First-principles data

Si substituting for Ni at the metastable form of the coincidence interface of Si-terminated NiSi2(111) with O-terminated α-quartz SiO2(0001), SiO₂ strained 2.4% and 2.4% to fit a 7:4 surface-cell match at 19.1°, antisite density one per 0.88 nm² | r2SCAN meta-GGA (remark: not checked against measurements; an idealized interface, with no sites tried inside the SiO2; the partner has distorted; the clean interface may be only metastable) | lowest segregation energy, referenced to a substitutional site in bulk NiSi₂ (negative values favour segregation) -2.88 eV
Si substituting for Ni at the Σ5 (310)[001] symmetric tilt grain boundary in fluorite NiSi2, substituting on the most open Ni site, one antisite atom per 0.92 nm² | r2SCAN meta-GGA (remark: not checked against measurements) | solute segregation energy, referenced to a substitutional site in bulk NiSi₂ (negative values favour segregation) -0.91 eV
B substituting for Si at the coincidence interface of Si-terminated NiSi2(111) with Ti-terminated TiN(111), solute substitution for Si at a distance of 2.6 Å from the interface plane, one solute per 0.88 nm², 7:12 surface-cell coincidence, 10.9° rotation, strain on TiN -2.8% and -2.8% | r2SCAN meta-GGA (remark: not checked against measurements; an idealized interface, with no sites tried inside the TiN) | solute segregation energy, referenced to a substitutional site in bulk NiSi₂ (negative values favour segregation) 0.22 eV